Computed values

Q: What does HSE06-D3(BJ)//r2SCAN+rVV10 give for the reaction CuCl(TMEDA)* + H* (on O) → Cu vacancy holding 1 H + CuCl(TMEDA)(g) (TMEDA = tetramethylethylenediamine) at a top Cu atom (originally bonded to 1 O) on bare Cu2O(111) (1.24 nm² cell) (remark: not checked against measurements; another spin state is close in energy; its electronic state is in doubt)?
A: The desorption energy of the etch product is 3.35 eV.

Q: What does RPBE//r2SCAN+rVV10 give for the reaction ZnBr2* → ZnBr2(g) at the added Zn atom (originally bonded to 5 F) on ZnF2(110) + 1 ZnF2 unit (in-plane supercell area: 1.65 nm2) (remark: not checked against measurements)?
A: The desorption energy of the etch product is -0.05 eV.

Q: What does ωB97M-V//r2SCAN+rVV10 give for the reaction Ba(NH3)2* + 2 F* → Ba vacancy + BaF2(NH3)2(g) at a top Ba atom (originally bonded to 7 F) on BaF2(111) (in-plane supercell area: 1.48 nm2) (remark: not checked against measurements)?
A: The desorption energy of the etch product is 5.68 eV.

Q: What does HSE06-D3(BJ)//r2SCAN+rVV10 give for the reaction HfH2* + 2 F* → HfH2F2(g) at the added Hf atom (originally bonded to 6 F) on HfF4(100) + 1 HfF4 unit (in-plane supercell area: 1.52 nm2) (remark: not checked against measurements)?
A: The desorption energy of the etch product is 1.97 eV.

Task: estimate the r2SCAN+rVV10 result for the reaction Al(OiPr)3* → Al(OiPr)3(g) at the added Al atom (originally bonded to 5 F) on defective α-AlF3(01-12) surface with one AlF3 added as an ad-unit (in-plane supercell area: 1.92 nm2) (remark: not checked against measurements).
Answer: desorption energy of the etch product 4.95 eV

Task: estimate the rev-vdW-DF2//r2SCAN+rVV10 result for the reaction SnI* + 3 F* → Sn vacancy + SnF3I(g) at a top Sn atom (originally bonded to 5 O and 1 F) on rutile SnO2(110) fluorinated to a coverage of 9.3 F atoms/nm² (in-plane supercell area: 1.29 nm2) (remark: not checked against measurements; sensitive to the slab's thickness).
Answer: desorption energy of the etch product 4.44 eV

Task: estimate the rev-vdW-DF2//r2SCAN+rVV10 result for the reaction Fe(CH3)3* → Fe vacancy + Fe(CH3)3(g) at a top Fe atom (originally bonded to 5 F) on 5-fold site on the FeF3(01-12) surface (in-plane supercell area: 1.33 nm2) (remark: not checked against measurements; a state may be metastable; its electronic state is in doubt).
Answer: desorption energy of the etch product 4.01 eV

Task: estimate the RPBE//r2SCAN+rVV10 result for the reaction Zr(py)2* + 4 F* → Zr vacancy + ZrF4(py)2(g) (py = pyridine) at a top Zr atom (originally bonded to 6 F) on amorphous ZrF4 (in-plane supercell area: 1.39 nm2) (remark: not checked against measurements; one site of one small amorphous model).
Answer: desorption energy of the etch product 1.09 eV